Calculated properties

[HSE] CuGaSeS (Cc): calculated band gap = 1.74 eV [measured: CuGaSeS (I-42d): optical gap 1.92 eV (absorption)]
[GW (G₀W₀@r2SCAN)] hexagonal Li3N (lithium nitride) (P6/mmm): calculated band gap = 2.30 eV [measured: band gap 2.2 eV (300 K)]
[HSE] Mg2NiH4 (Imm2): calculated band gap = 0.95 eV [measured: Mg2NiH4 (low-temperature monoclinic, C2/c): band gap 1.68 eV (powder, resistivity and reflection)]
[an optimally tuned hybrid with spin-orbit coupling] monoclinic Sr2Sc2O5 (C2/m): calculated band gap = 6.13 eV
[HSE] Bi2(SeO3)2(SeO4) (C2/c): calculated band gap = 5.10 eV
[HSE] cubic La3YO6 (Ia-3): calculated band gap = 4.52 eV
[HSE] olivine Mn2GeS4: calculated band gap = 2.16 eV
[HSE] monoclinic Ba3RuO6 (P2_1/c): calculated band gap = 1.27 eV